Q: What does GGA-PBEsol give for YTaGe (space group P4/nmm, No. 129)?
A: The electronic density of states near the Fermi level (within about 0.2 eV) is 0.989 states/eV per atom.

Task: estimate the MS1 result for V_Ti^0 in ordered Hf0.5Ti0.5N (space group P63/mmc, No. 194) (supercell size: 32 atoms).
Answer: electronic density of states near the Fermi level (within about 0.4 eV) 0.196 states/eV per atom

Task: estimate the PET-OMat-S (machine-learned potential) result for a Ni2AuZn(100) slab (space group Pmmn, No. 59) (10.6 Å slab).
Answer: surface energy γ 1.30 J m-2

Task: estimate the r²SCAN+rVV10 result for a W2MoN3(11-20) slab (space group P-6m2, No. 187) (5.7 Å slab).
Answer: electronic density of states near the Fermi level (within about 0.2 eV) 0.302 states/eV per atom

Q: What does SevenNet-0 (machine-learned potential) give for a Ti2Ru3Sb2(11-20) slab (space group R3m, No. 160) (8.7 Å slab)?
A: The surface energy γ is 1.00 J m-2.

Q: What does GGA-PBEsol give for a NbAuAl(11-20) slab (space group P-6m2, No. 187) (8.7 Å slab) (remark: doubtful: the smearing may have much effect on the result)?
A: The WF is 4.68 eV.

Q: What does GGA-PBEsol give for V_Zn^0 (site 1 of 4) in Mg3RhZn8 (space group Cm, No. 8) (supercell size: 36 atoms)?
A: The electronic density of states near the Fermi level (within about 0.4 eV) is 0.272 states/eV per atom.

Task: estimate the r²SCAN result for Hg_Zn in Ba2ZnBi2 (space group C2/c, No. 15) (on 1 of 6 sublattice sites).
Answer: energy of substitution 0.23 eV

Q: What does MACE-MPA-0 (machine-learned potential) give for Nb substituting for Ti in Ti3AlC (space group Pm-3m) (1 in 24)?
A: The energy of substitution is 0.49 eV.

Task: estimate the r²SCAN result for Ga_In (next to 1 As and 3 Sb) in ordered In0.75Al0.25As0.5Sb0.5 (space group R3m, No. 160) (on 1 of 12 sublattice sites).
Answer: lattice parameter a 4.384 Å, c-axis lattice parameter 43.14 Å, mean dopant-site bond length (CN = 4) 2.594 Å and relative change in volume per atom -1.341 %

Task: estimate the PET-OMat-S (machine-learned potential) result for a BeZnS2(010) slab (space group Cm, No. 8) (3.6 Å slab).
Answer: surface energy γ 0.33 J m-2

Q: What does PET-OMAD-S (machine-learned potential) give for Pt_Cu in Sc2CuSi3 (space group Fmmm, No. 69) (on 1 of 6 sublattice sites)?
A: The energy of substitution is -1.30 eV.